Si2S3Se (space group P1), P1 site ordering by r2SCAN+D4 (remark: doubtful: it includes the strain energy of another functional's geometry) → relative energy vs. Cm ordering -0.036 meV/atom
AgPbTeF (space group P4/nmm) by SevenNet-l3i5 (machine-learned potential) (remark: without LO-TO splitting) → highest optical phonon frequency at Γ 195 cm⁻¹
O3-NaScO2 (space group R-3m), +2.25% shear strain between [0001] and [1-100] by DD-RSH-CAM → computed minimum direct energy gap 8.149 eV, median photon energy hν for optical transitions 12.12 eV
Mg4CuPdGe2 (space group P-6m2) by PBEsol → cell volume per atom 17.6 Å^3/atom
C7H8S (space group P21) by LDA → computed band gap 3.54 eV
CrSe (space group I-4m2) by r²SCAN → computed band gap 0.00 eV
YCuSe2 (space group C2/m) by PET-OMAD-S (machine-learned potential) → cell volume per atom 22.3 Å^3/atom
TiPt3Ag2 (space group Cmmm) by r²SCAN → volumetric mass density 14.93 g cm⁻³, average nearest-neighbor distance 2.742 Å, lattice constant a 4.085 Å, b 12.20 Å, unit-cell edge length c 3.791 Å, average distance from the Ag site to its 12 nearest neighbors 2.829 Å
delafossite CuInO2 (space group R-3m), +1.5% shear, axes [1-100] and [11-20] by HISS (remark: doubtful) → harmonic mean of the directional hole effective masses 2.193 mₑ
SnCdSSe (space group P2/m) by PBEsol → enthalpy of formation -0.46 eV per atom
Ba2UNiO6 (space group Fm-3m) by Hartree-Fock → magnetic moment 0.20 Bohr magnetons per atom
HfPd6Al (space group Cmmm), Cmmm site ordering by HSE06 → computed band gap 0.00 eV